Computed values

A Zn atom (neighbours O at 1.91, 1.99, 2.04 and 2.13 Å; nearest metal Ga at 2.91 Å; 2.12 Å from the defect) at an O vacancy (charge +2; the missing O was bonded to 2 In and 2 Zn; nearest metals Zn at 2.1 Å, In at 2.3 Å, In at 2.4 Å, Zn at 2.6 Å and Ga at 3.2 Å) in amorphous InGaZnO4 was studied in r2SCAN ΔSCF (remark: not checked against measurements; a learned potential made the glass; without the cell's charged background, about 0.2 eV higher per unit of positive charge), where its E_B(Zn 2p) − ⟨E_B(Zn 2p, defect-free film)⟩ equals 0.57 eV.